DFT results

r²SCAN+D4 predicts that magnesium beryllium sulfide (Mg3BeS4) (R-3m) has an average volume per atom of 16.1 Å3/atom.